Computed values

Hf2TiTe6 (P-3m1) was studied in rVV10, where its bulk elastic modulus equals 31 GPa.

V2Pd2C (R-3m) was studied in HSE06, where its bulk elastic modulus equals 208 GPa.

Within PET-OMat-S (machine-learned potential), Ti4Co2Al5Ga (I4/mmm) is found to have a bulk elastic modulus of 124 GPa.

Hg2Zn2SeS3 (C2) was studied in PET-OMAD-S (machine-learned potential), where its bulk elastic modulus equals 64 GPa.

ZrSc5Ru2Pt4 (I4/mmm) was studied in PBEsol, where its bulk elastic modulus equals 158 GPa.

Na2LiInBr4Cl2 (P1) was studied in PET-MAD-S 1.6 (machine-learned potential), where its bulk elastic modulus equals 15 GPa.

Within HISS, Ca2Cu3 (P-3m1) is found to have a bulk elastic modulus of 33 GPa.

Within PBEsol, Sc2Ni3Pt (R-3m) is found to have a bulk elastic modulus of 172 GPa.

Within rVV10, InSbCl6 (P312) is found to have a bulk elastic modulus of 13 GPa.

Zn6S4SeTe (P3m1) was studied in PET-OMat-S (machine-learned potential), where its bulk elastic modulus equals 59 GPa.

HfTiNbN3 (I4mm) was studied in PBEsol, where its bulk elastic modulus equals 286 GPa.

Within PET-OMAD-S (machine-learned potential), TiSe (titanium(II) selenide) (P-6m2) is found to have a bulk elastic modulus of 120 GPa.